First-principles data

r²SCAN+rVV10 run on Cs12(HF)(SH)6(SeH)4Te (Pm), (100) surface finished: surface energy per unit area = 0.31 J/m2